First-principles data

Q: What does DFT (r2SCAN) give for gallium hopping between interstitial positions in titanium silicon carbide (P63/mmc) (remark: not checked against measurements)?
A: The migration barrier (within the (001) plane) is 0.24 eV, the upper bound on the migration barrier (in all three dimensions) is 8.87 eV and the solution energy at the highest saddle (against bulk Ga) is 1.30 eV.

Q: What does RPBE give for diffusion of the pair of substitutional Zn and a vacancy on Ni sites along the Σ5 (310)[001] symmetric tilt grain boundary in CsCl-type NiAl (remark: not checked against measurements; a lower path may exist)?
A: The migration barrier (along [001]) is 1.36 eV, the migration barrier (along [1-30]) is 3.35 eV, the migration barrier in the easiest direction minus the bulk's is -1.05 eV and the migration barrier in the easiest direction minus the bulk's, plus the segregation energy is -2.17 eV.

Q: What does optB86b-vdW on r2SCAN geometries give for Ca migration by the vacancy mechanism in Ag (Fm-3m) (on Ag's site, paired with a vacancy of Ag) (remark: not checked against measurements)?
A: The migration barrier (in all three dimensions) is 0.59 eV, the top of the highest hop in which the guest moves (above the lowest guest-vacancy pair) is 0.23 eV and the solute-vacancy binding energy (positive if they attract) is 0.15 eV.

Q: What does optB86b-vdW on r2SCAN geometries give for yttrium diffusing by the vacancy mechanism in hafnium nitride (Fm-3m) (substitutional on the Hf site, paired with V_Hf) (remark: not checked against measurements; activation energies built on it missed their lab check)?
A: The migration barrier (in all three dimensions) is 4.71 eV and the top of the highest hop in which the guest moves (above the lowest guest-vacancy pair) is 4.32 eV.

Task: estimate the DFT (r2SCAN) result for rhenium hopping between interstitial positions in ditungsten carbide (P-31m) (remark: not checked against measurements).
Answer: migration barrier (within the (001) plane) 0.54 eV, migration barrier (in all three dimensions) 1.58 eV and solution energy at the highest saddle (against bulk Re) 6.73 eV

Q: What does RPBE give for diffusion of the pair of substitutional W and a vacancy on Rh sites along the Σ3 (112)[1-10] symmetric tilt grain boundary in CsCl-type RhAl (remark: not checked against measurements)?
A: The migration barrier (along [1-10]) is 3.30 eV.

Q: What does PBEsol on r2SCAN geometries give for beryllium hopping between interstitial positions in Ta4N3 (I4/mmm) (ordered-vacancy NaCl-type structure) (remark: not checked against measurements; a lower path may be missing)?
A: The migration barrier (within the (001) plane) is 4.47 eV, the upper bound on the migration barrier (in all three dimensions) is 4.84 eV and the solution energy at the highest saddle (against bulk Be) is 5.81 eV.

Task: estimate the DFT (r2SCAN) result for Mn migration by the vacancy mechanism in ScAl (Pm-3m) (on Al's site, paired with a vacancy of Al) (remark: not checked against measurements; the whole cell distorts, so it may depend on the cell's size; an upper bound; activation energies built on it missed their lab check).
Answer: migration barrier (in all three dimensions) 2.76 eV and top of the highest hop in which the guest moves (above the lowest guest-vacancy pair) 1.41 eV

Task: estimate the PBEsol on r2SCAN geometries result for osmium hopping between interstitial positions in titanium diboride (P6/mmm) (remark: not checked against measurements).
Answer: migration barrier (within the (001) plane) 1.05 eV, migration barrier (in all three dimensions) 2.12 eV, energy of the true interstitial above the lowest form, where it takes a host atom's site 0.69 eV and migration barrier as a true interstitial, never resting on a host atom's site 0.37 eV